orthorhombic Tc-Fe-Al compound Tc2Fe3Al3 [Immm], (114) facet by r2SCAN -> workfunction 4.7 eV